At the r2SCAN+rVV10 level, C2H5ClZn (Pbca) shows a mean Zn Bader volume of 14.8 Å3, a mean C Bader volume of 10.8 Å3, a mean H Bader volume of 6.6 Å3 and a mean Cl Bader volume of 27.2 Å3.

At the r2SCAN level, Hf3Ni2PdAl3 (P-62m) shows a mean Hf Bader volume of 14.4 Å3, a mean Ni Bader volume of 21.3 Å3, a mean Pd Bader volume of 27.7 Å3 and a mean Al Bader volume of 10.4 Å3.

According to r2SCAN+rVV10, GaMo3Te3 (P6_3/m) has a mean Ga Bader volume of 22.8 Å3, a mean Mo Bader volume of 15.2 Å3 and a mean Te Bader volume of 33.3 Å3.

According to r2SCAN, Y3GaO (Pm-3m) has a mean Y Bader volume of 17.9 Å3, a mean Ga Bader volume of 37.1 Å3 and a mean O Bader volume of 12.3 Å3.

According to r2SCAN, Ti4C3As (P6_3/mmc) has a mean Ti Bader volume of 8.4 Å3, a mean C Bader volume of 13.1 Å3 and a mean As Bader volume of 20.6 Å3.

According to r2SCAN, ScMoGe (P4/nmm) has a mean Sc Bader volume of 12.0 Å3, a mean Mo Bader volume of 17.0 Å3 and a mean Ge Bader volume of 24.0 Å3.

At the r2SCAN level, Na3U2PuS6 (C2/m) shows a mean Na Bader volume of 9.5 Å3, a mean U Bader volume of 21.0 Å3, a mean Pu Bader volume of 21.0 Å3 and a mean S Bader volume of 32.5 Å3.

At the r2SCAN+U level, NiCo2RhO6 (R3) shows a mean Ni Bader volume of 8.4 Å3, a mean Co Bader volume of 7.8 Å3, a mean Rh Bader volume of 10.4 Å3 and a mean O Bader volume of 10.3 Å3.

At the r2SCAN level, YMg4Ag5 (P4/mmm) shows a mean Y Bader volume of 16.7 Å3, a mean Mg Bader volume of 6.4 Å3 and a mean Ag Bader volume of 29.9 Å3.

According to r2SCAN+rVV10, Ni2SnTe2 (P6_3/mmc) has a mean Ni Bader volume of 13.3 Å3, a mean Sn Bader volume of 18.7 Å3 and a mean Te Bader volume of 29.0 Å3.

At the r2SCAN level, Ti4CrGe3 (I4/mcm) shows a mean Ti Bader volume of 11.5 Å3, a mean Cr Bader volume of 13.1 Å3 and a mean Ge Bader volume of 21.3 Å3.

At the r2SCAN level, Pb2(CO3)F2 (Pbcn) shows a mean Pb Bader volume of 20.6 Å3, a mean C Bader volume of 3.1 Å3, a mean O Bader volume of 14.3 Å3 and a mean F Bader volume of 13.8 Å3.